Simulation summary

| Formula | Space group | Case | Functional | Remark | Total magnetization of the cell [μ_B] | max. atomic spin moment ms [μ_B] |
|---|---|---|---|---|---|---|
| hexagonal Na3Bi | P63/mmc | neutral Na vacancy (11-fold site), 24-atom cell | DFT (PBEsol) | doubtful | 0.307 | 0.020 |